{"formula": "tellurium replacing silicon at the interface between Ti5Si3(10-11) and Si(001)", "case": "0.56 × 10¹⁴ atoms per square centimeter", "xc": "DFT-r2SCAN", "remark": "an idealized interface; this method failed its lab check", "electron Schottky barrier height shift, doped minus undoped [eV]": -0.01}
{"formula": "interstitial Cl at the TiN(111)/4H-SiC(0001) interface", "case": "3.05 × 10¹⁴ atoms per square centimeter", "xc": "DFT-HSE06", "remark": "a lone dopant may differ; an idealized interface; the same calculation in r2SCAN failed its lab check on Si and Ge", "electron Schottky barrier height shift, doped minus undoped [eV]": -1.11}
{"formula": "Zn_Ga at the ErAs(001)/GaAs(001) interface with As termination", "case": "0.78 × 10¹⁴ atoms per square centimeter", "xc": "DFT-r2SCAN", "remark": "the Fermi level reaches a band edge; an idealized interface; this method failed its lab check on Si and Ge", "electron Schottky barrier height shift, doped minus undoped [eV]": 0.01}
{"formula": "Sb in place of Si at the interface of TiSi(111) on Si(001)", "case": "1.12×10¹⁴ per cm²", "xc": "DFT-r2SCAN", "remark": "an idealized interface; this method failed its lab check", "electron Schottky barrier height shift, doped minus undoped [eV]": -0.11}